* C hopping along CH2(for O)-Ge(for Si⁴⁺)-O at a Si(110)/SiO2 interface, model D (around 18: Si-O-Si 130° and 127°): r2SCAN (CP2K, on a learned potential's structure) formation energy relative to the atom in crystalline Si -0.0028 eV, energy change in the hop 4.41 eV
* pathway for Al(CH₃) insertion into the H₃C-SiH₃ bond: ωB97M-V (PySCF) insertion barrier 132.27 kJ/mol, reaction energy -102.18 kJ/mol, singlet-triplet gap of the attacker 222.65 kJ/mol
* Ga for Si in plane 3 (site 1, with 1 Ge and 3 Si as neighbours) at a contact of amorphous Ti0.50(Si,Ge)0.50 on Si0.5Ge0.5, sample 13: DFT (r2SCAN) volume added by the dopant 0.0320 Å³, energy left once the dopant is taken out 0.0010 eV, volume change left once the dopant is taken out, in size 0.13 Å³
* a Σ11(113) grain boundary in Cu with S for its roomy atom, in a 2-fold cell: PET-MAD (a learned potential) segregation energy per defect -0.118 eV, excess volume 0.835 Å
* Pb making the Si(0)-Si(+3)-O diffusion jump at the (001)-oriented Si/SiO₂ boundary subjected to +4.2% strain (structural model A, entry no. 5: 2.33 Å Si-Si bond, 131° Si-O-Si angle): hybrid DFT (HSE06) formation energy relative to the atom in crystalline Si 2.25 eV, energy change in the hop 1.16 eV
* Σ11(332) grain boundary in Cu, second form, with C in hole 1 and C for its roomy atom and S for its tight atom: PET-MAD (a learned potential) segregation energy per defect -0.854 eV, boundary energy -0.509 J/m², excess volume 1.20 Å
* sample 3 of Si₀.₅Ge₀.₅ contacted by amorphous Ti₀.₃₃(Si,Ge)0.67 with the Si atom at site 1 of plane 3 (adjacent to 1 Ge and 3 Si) replaced by B: a tunnelling model on r2SCAN (VASP, relaxed) log10 of the contact resistivity in Ω cm² -9.39
* Be hopping along O-Si⁴⁺-O in amorphous SiO2, model A (around 80: Si-O-Si 138° and 171°): hybrid DFT (HSE06) formation energy relative to the atom in crystalline Si -0.111 eV, energy change in the hop -0.168 eV